Li4Ta7Nb5O32 (P1)
functional: SevenNet-0+D3(BJ) (machine-learned potential)
mean atomic volume: 11.6 Å³/atom

FeAl6 (Cmcm, orthorhombic), Fe-site Sn (Sn_Fe), dopant: Sn, 25%
functional: SCAN+rVV10
mean density of states in a window of roughly ±0.4 eV centred on EF: 0.417 states/eV per atom

Au2Ag3 (C2/m)
functional: MS-B86bl
mean density of states in a window of roughly ±0.4 eV centred on EF: 0.264 states/eV per atom

Y3Sb2S (P-3m1, trigonal)
functional: LDA
remark: doubtful: it includes the strain energy of another functional's geometry
E_form: -1.51 eV/atom

CdI2-type hafnium ditelluride, Te-site Ge (Ge_Te), substituted fraction x = 1/18
functional: MS0
remark: doubtful: it includes the strain energy of another functional's geometry
substitutional energy: 2.51 eV

Fe2CoPt3 (Cmmm, orthorhombic)
functional: SevenNet-0 (machine-learned potential)
lowest zone-center optical phonon frequency (negative if imaginary): 62.82 cm^-1

(10-10) NiAgCu4 surface (P-3m1, trigonal), 6.7-Å-thick slab
functional: r2SCAN
spin polarization ratio near the Fermi energy: -22.73 %
largest local spin magnetic moment μ_spin: 0.635 μB

LaZrGe (I4/mmm, tetragonal), neutral Zr vacancy defect (Vac_Zr), 30 atoms/cell
functional: PBEsol
mean density of states in a window of roughly ±0.4 eV centred on EF: 1.132 states/eV per atom